DFT results

formula  space group  method  result
CoPdSi  F-43m  PBEsol+SOC  density of states within about 0.2 eV of the Fermi level 0.641 states/eV per atom
CoRh2Au  I-4m2  LDA  density of states within about 0.2 eV of the Fermi level 1.887 states/eV per atom; mean Fermi velocity 2.104 10⁵ m/s; spin polarisation near the Fermi level -11.84 %; largest spin moment on one atom 1.825 μB
YCu2Si2  I4/mmm  HSE06  density of states within about 0.2 eV of the Fermi level 0.180 states/eV per atom
Ba2Ir2CoRhB4  C222  SCAN+rVV10  density of states within about 0.2 eV of the Fermi level 0.237 states/eV per atom